HBr-mediated In–P bond scission in the InP model cluster In(OH)2(H2O)-PH2 in water (3 further explicit waters, etchant at 1 mol/L, its parts already together, a path on which the metal first binds the new group) was studied in PBE0-D3(BJ)/SMD//B3LYP-D4 (remark: this method missed its lab check; the change with temperature is unreliable; a lower path may exist; the metal has fewer neighbors than in many solids, so may react far more easily than its film; the metal may hold too few waters; ωB97M-V's barriers on metals are below measured ones), where its log₁₀(k_TST/s⁻¹) per bond (80 °C, [preassociated etchant] = 1 M) equals -6.3.
Within RPBE//rev-vdW-DF2, Ru(dmbd)(CO)3 adsorbed on Ru(0001) precovered with 7.5 O per nm² (1.59 nm² cell, dmbd: 2,3-dimethylbutadiene) (remark: the same calculation in rev-vdW-DF2 missed its lab check on clean surfaces; an adsorbed state may be short-lived; a ligand is bound by another atom than usual) is found to have a ΔΔE_ads vs. clean surface (positive = weaker binding) of 1.62 eV.
Within r2SCAN-D4/SMD//B3LYP-D4, H3PO4-mediated Si–N bond hydrolysis in Si(NH2)3–NHSi(CH3)3 (SiCN cluster model) in water (3 further explicit waters, etchant at 1 mol/L, associative path) (remark: this method missed its lab check; in ωB97M-V/SMD it lies below a neighboring minimum, so is no barrier from that side) is found to have a ΔG(separated reactants → H-transfer TS3) at 25 °C of -74.1 kJ mol⁻¹.
A C-for-O substitution next to a C-for-O substitution (C_O–C_O) in monoclinic O2Zr [P21/c, monoclinic] (charge -2, at a 4-fold site of O and a 3-fold site of O, C1 symmetry, local vibrational mode: the only one, mainly a stretch of C-C) was studied in RPBE at r2SCAN's lattice (remark: its lab check passed, but had no case like this), where its harmonic vibrational frequency equals 989 cm-1.
Within r2SCAN+rVV10, a surface O atom (bonded to Ir, and to C of the adsorbate; 0.9 Å above the adsorbate-free surface's top heavy atom) beside reacted HCHO (split into CHO (on Ir and O) and H (on Ir)) on Ir(111) surface with a 1/4 ML (2×2) oxygen overlayer in fcc hollow sites (coverage 0.98 per nm²) (remark: other products may be lower) is found to have a bond length d(O-Ir) of 2.10 angstrom and a bond length between surface O and adsorbate C of 1.26 angstrom.
Within r2SCAN+rVV10, the reaction HfCl* + F* + HCl(g) → HfCl2* + HF(g) at a top Hf atom (originally bonded to 6 F) on (100) surface of HfF4 (1.52 nm² cell) (remark: not checked against measurements; a state may be metastable) is found to have a reaction energy of the ligand's uptake of 0.36 eV.
The band of the in-plane vibration of H bonded to three Cu (2 modes per cell) at the reacting site after the step EtSH → SEt* + H* (EtSH dissociates at a bond to H) on pristine Cu(111) slab (0.9 nm² cell) was studied in r2SCAN+rVV10 (remark: such values missed their lab check in r2SCAN+rVV10; the product may have lower forms), where its ν̃_harm of the band's lowest-wavenumber component equals 814 cm-1 and its harmonic vibrational frequency of the band's highest mode equals 827 cm-1.
The etch step (*O)SiF3 + HBr(g) → *OH + SiBrF3(g) (HBr breaking the last Si-O back bond; once the site has reacted with 2 HF) on a-SiO2 surface with OH coverage of 4.1 nm⁻² (at the Si that starts bonded to F at 1.56, F at 1.57, F at 1.57 and O at 1.60 Å, whose 1.60 Å bond breaks, 1.45 nm² cell) was studied in HSE06-D3(BJ)//r2SCAN+rVV10 with a ωB97M-V cluster correction (remark: r2SCAN+rVV10 missed its lab check on barriers; a lower path may exist; one patch of a glass that a learned potential made; one site of one small amorphous model; the surface is metastable, as it has a lower form), where its activation energy from the adsorbed state equals 1.34 eV, its TS energy relative to isolated reactants equals 0.94 eV and its ΔE‡_rev (adsorbed products → TS) equals 0.79 eV.
The reaction MoF5* + H2 → MoHF4* + HF on AlN(0001) terminated by 75% Al-NH2 and 25% Al-NH3, following the surface step N-H(s) + MoF6 → N-MoF5(s) + HF (1.00 nm² cell, gas at 10 Pa) was studied in transition-state theory on optB88-vdW//r2SCAN+rVV10 (remark: not checked against measurements; a lower path may exist; the adsorbed by-product has given its proton to another atom; the polar slab has an unscreened field; the precursor's own reaction is doubtful; the reference surface relaxed to a lower form), where its log10 of the backward rate constant (s⁻¹) at 250 °C equals 9.9.
Within ωB97M-V//ωB97X-D3(BJ), the gas-phase dissociative ionization e⁻ + InMe3(OMe2) → InMe2(OMe2) + CH3⁺ + 2 e⁻ (remark: not checked against measurements) is found to have a reaction threshold energy from thermochemistry at 0 K of 12.59 eV.
the reaction [Ga(H2O)6]³⁺ + C5HF6O2⁻ ⇌ [Ga(C5HF6O2)(H2O)4]²⁺ + 2 H2O in aqueous solution (ligand, in any protonation state: hexafluoroacetylacetonate) was studied in r2SCAN-D4/SMD//B3LYP-D4 with no outer waters (remark: the same calculation in ωB97M-V/SMD missed its lab check; the method's mean absolute error on like measurements is 8.8 log units), where its log₁₀ K_bind (25 °C) equals 9.5.
the gas-phase dissociative ionization e⁻ + SnCp(OH) → SnCp + OH⁺ + 2 e⁻ was studied in r2SCAN-D4//ωB97X-D3(BJ) (remark: not checked against measurements), where its reaction threshold energy from thermochemistry at 0 K equals 16.97 eV.